Simulation summary

Crystal  Symmetry  System  Method  Result
(100) monoclinic Sr2Pd2Bi3 surface  C2/m  15.9 Å thick  DFT-HSE06  calculated VBM–CBM gap 0.0 eV
tetragonal KBH4 (potassium borohydride)  P42/nmc  (100) slab, 7.0 Å thick  HISS  ionisation energy 7.8 eV
(100) tetragonal Fr2HgF2Cl2 surface  I4/mmm  7.4 Å thick  DFT-HSE06  avg. NN distance r_NN 2.633 angstrom; film thickness measured between the outermost atomic centers 5.511 angstrom; minimum distance between any two atoms 2.331 angstrom
tetragonal Pd2AuSn  P4/mmm  point defect Ga(Sn), 1-in-8 replacement  DFT-r2SCAN  ΔE_sub -0.3 eV
trigonal MgScGa  P31m  -  DFT-PBEsol  mean density of states in a window of roughly ±0.4 eV centred on E_F 0.440 states/eV per atom
LaTaO4  I41/a  (101) surface, 9.7 Å film  DFT-r2SCAN  avg. NN distance r_NN 1.959 angstrom; film thickness measured between the outermost atomic centers 8.779 angstrom; minimum distance between any two atoms 1.840 angstrom
NaHF2  Pnnm  (001) surface, 6.9 Å film  SevenNet-0 (machine-learned potential)  surface energy per unit area 0.3 J/m2
(11-20) rhombohedral ScZrPSe surface  R3m  9.2 Å thick  DFT-r2SCAN  surface energy per unit area 1.4 J/m2
SrAuZn3  I4mm  neutral Sr vacancy, 25-atom cell  DFT-r2SCAN  mean density of states in a window of roughly ±0.4 eV centred on E_F 0.445 states/eV per atom
(100) monoclinic La2AlSi surface  P21/m  5.8 Å thick  DFT-PBEsol  surface energy per unit area 1.1 J/m2
orthorhombic NaLi2Lu3Rh3Sb3  Imm2  -  TASK  hole eff. mass (directional harmonic avg.) 0.172 m₀
monoclinic Fe2P2O7 (ferrous pyrophosphate)  P21/c  (010) slab, 4.9 Å thick  DFT-r2SCAN  largest local spin magnetic moment μ_spin 3.508 μB